DFT results

Calculations on [WO$_2$(C$_2$H$_2$O$_3$)(OH)$_2$]²⁻(aq) (distorted octahedral, singlet, ligand bound by 1 alcohol O and 1 carboxyl O; ligand, in any protonation state: glycolate) with B3LYP-D4/C-PCM with no outer waters yield a W–O bond length to the ligand's alcohol group of 2.027 Å, a W–O coordination distance for the bound carboxyl group of 2.308 Å, a d$_{min}$(W=O) of 1.758 Å, a maximum W=O distance of 1.764 Å and a W–OH distance of 1.998 Å.